{"formula": "(010)-oriented YRh2Bi2 surface", "sg": "Pmmn", "case": "film thickness 9.5 Å", "xc": "rev-vdW-DF2", "work function [eV]": 3.8}